First-principles data

crystal  symmetry  system  method  remark  result
NaCl-type AlN with Yb substituting 25% of the cations  -  zero external stress, random alloy modelled by one Al<sub>36</sub>Yb<sub>12</sub>N<sub>48</sub> SQS  DFT-LDA  the same calculation in r2SCAN+rVV10 missed its lab check  energy difference from the wurtzite phase, E − E<sub>wurtzite</sub> 210.3 meV per formula unit
amorphous In-Ga oxide (In:Ga = 1:1)  -  O atom (bonded to 2 In and 2 Ga; 3.43 Å from the defect) at interstitial H (charge +1; as a hydroxyl; nearest metals In at 2.6 Å, Ga at 2.8 Å, In at 2.8 Å, Ga at 3.0 Å and Ga at 3.0 Å)  HSE06 on r2SCAN geometries  such values missed their lab check; a learned potential made the glass  electric quadrupole coupling constant C_Q of the O-17 nucleus 1.29 MHz
HfCl<sub>4</sub> on hydroxyl-covered monoclinic HfO<sub>2</sub> (-111) with μ1-OH, bridging OH and H<sub>2</sub>O densities of 2.3, 2.3 and 2.3 nm⁻², respectively  -  0.76 intact molecules per nm²  rev-vdW-DF2//r2SCAN+rVV10  not checked against measurements; a bond of the surface opens  E<sub>ads</sub> (negative for stable adsorption) -2.27 eV
cubic Al  Fm-3m, no. 225  decohesion at a (111) layer of zinc atoms substituting for aluminum, Zn areal density 3.63 nm⁻², i.e. 1 per 4 in-plane primitive cells, uncharged cell, interlayer spacing 2.30 Å at the cut  r2SCAN meta-GGA  not checked against measurements  rigid ΔW<sub>sep</sub> per Zn atom (doped minus pure crystal) -0.09 eV; maximum traction under rigid separation 13.2 GPa; relative change in cohesive strength (peak traction) vs. the pure crystal -2.8 %
[WO<sub>2</sub>(C<sub>2</sub>O<sub>4</sub>)(OH)<sub>2</sub>]2− in water  -  distorted octahedral, singlet, ligand bound by 2 carboxyl O; ligand, in any protonation state: oxalate  ωB97M-V/SMD//B3LYP-D4 with no outer waters  -  intrinsic atomic orbital (IAO) charge of the W atom 2.05 e; intrinsic atomic orbital charge on the oxalate ligand -1.55 e; mean IAO charge of the hydroxo ligands -0.48 e; mean intrinsic atomic orbital (IAO) charge per oxo group -0.77 e; highest IAO charge on any H atom 0.397 e
clean Ru(0001) surface  -  reaction Ru(dmpd)2 → C14H21Ru* + H* (by C-H scission; Ru(dmpd)2 = bis(2,4-dimethylpentadienyl)ruthenium) at a full inhibitor layer of bis(dimethylamino)dimethylsilane (bound by SiMe2(NMe2)2 → SiC6H17N2* + ½ H2; 1.9 per nm²), simulation cell cross-section 1.57 nm²  r2SCAN+rVV10  the inhibitors move aside, over an unknown barrier  Bader atomic charge of the C atom taking part in the reaction, at the transition state -0.09 e; Bader atomic charge of the H atom taking part in the reaction, at the transition state -0.14 e
a free-standing (110) film of 8 cation layers cut from cubic (fluorite, Fm-3m) CeO2  -  at -2% biaxial strain, bare  r2SCAN+rVV10  not checked against measurements; the k-mesh can miss a band edge  bulk-referenced electron affinity (average of the two surfaces) 3.21 eV
a free-standing (111) film of 3 cation layers cut from non-polar orthorhombic (Pbcn) ZrO2  -  indexed on a 5.0 × 5.6 × 5.2 Å cell, bare  r2SCAN+rVV10  not checked against measurements; the Pbcn crystal isn't quite a minimum; the film left that phase as it relaxed, and what it became depends on the search  vertical distance from cation layer 1 to cation layer 2, counted from the surface and averaged over the upper and lower faces 2.862 angstrom
tetragonal Pt8 Ti1  I4/mmm, no. 139  geometry optimized at the r²SCAN level  LAK + Boltzmann transport with a constant relaxation time  the same calculation in r2SCAN missed its lab check on Hall coefficients for a constant mean free path; the mean Hall coefficient's sign depends on the scattering that is assumed  weak-field ordinary Hall coefficient at 295 K with the magnetic field along the a axis -1.28 ×10⁻¹⁰ m³/C; R<sub>H</sub> (ordinary, B → 0, B ∥ c, T = 295 K, negative if electron-like) -1.19 ×10⁻¹⁰ m³/C; orientationally averaged weak-field ordinary Hall coefficient at 295 K -1.25 ×10⁻¹⁰ m³/C
AlH<sub>2</sub>* → AlH* + H* on Al/Rh-terminated RhAl(110)  -  -  harmonic transition-state theory on rev-vdW-DF2  this method missed its lab check on barriers  log10(k<sub>1</sub>/s⁻¹), forward step, T = 200 °C 13.0; log10(k<sub>1</sub>/s⁻¹), forward step, T = 300 °C 13.1; log10(k<sub>1</sub>/s⁻¹), forward step, T = 400 °C 13.1; log10(k<sub>rev</sub>/s⁻¹) at 300 °C, per site at unit coverages 12.5
Ga-Zn-O in the amorphous phase (Ga:Zn at. ratio 1:2)  -  O atom (bonded to 4 Zn; 3.61 Å from the defect) at interstitial H (charge -1; as a hydroxyl; nearest metals Ga at 2.3 Å, Ga at 2.5 Å, Ga at 2.6 Å, Zn at 3.1 Å and Zn at 3.1 Å)  r2SCAN meta-GGA  such values missed their lab check; a learned potential made the glass; metals trap two of the electrons, and in HSE06 such forms are almost never as stable as charge +1  electric quadrupole coupling constant C_Q of the O-17 nucleus 5.14 MHz; EFG asymmetry parameter η 0.27
adsorbed NH<sub>2</sub> on the iridium (111) surface already bearing 1.2 methylcyclopentadienyl groups per square nanometer  -  cell cross-section 1.61 nm^2  r2SCAN+rVV10//rev-vdW-DF2  the same calculation in rev-vdW-DF2 missed its lab check on clean surfaces; the clean surface's cell may differ in width  change in adsorption energy relative to the clean surface (positive = weaker binding) 0.21 eV
alpha-quartz SiO2  P3221  interstitial K, net spin 1 μB at charge 0 and 0 μB at charge -1, in a metastable form at charge -1  HISS  one charge is never the lowest (negative U); such values missed their lab check  lattice relaxation energy in charge state 0, starting from the relaxed structure of charge state -1 3.68 eV; lattice relaxation energy in charge state -1, starting from the relaxed structure of charge state 0 2.26 eV
Ag  Fm-3m  Ag vacancy at the intrinsic stacking fault on (111), relative to its site in the bulk  RPBE on rescaled r2SCAN geometries (VASP)  not checked against measurements  site energy ΔE in a hexagonal (ABA) stacking environment, 1.2 Å from the central plane of the planar defect -0.003 eV; site energy ΔE in a cubic (ABC) stacking environment, 3.6 Å from the central plane of the planar defect -0.001 eV
pseudomorphic Mg on V(100)  -  2 monolayers  r2SCAN+rVV10  the slab's magnetism may be an artefact  work function 3.67 eV; min. distance, first deposited layer to substrate vanadium atoms 2.92 angstrom; abs(m<sub>s</sub>) per atom in the topmost layer, Hirshfeld partitioning 0.00 Bohr magnetons
a-InGaZnO<sub>4</sub> at a low density of 4.75 g/cm³  -  In atom (bonded to 5 O; 3.92 Å from the defect) at an O vacancy (charge 0; the missing O was bonded to 2 In, 1 Ga and 1 Zn; nearest metals Zn at 1.8 Å, Ga at 1.9 Å, In at 2.6 Å, In at 2.6 Å and Ga at 3.3 Å)  r2SCAN meta-GGA  such values missed their lab check, which had only other elements; a learned potential made the glass; the sign means little, as η is near 1  C_Q (e²qQ/h) of ¹¹⁵In -233 MHz; EFG asymmetry parameter η 0.98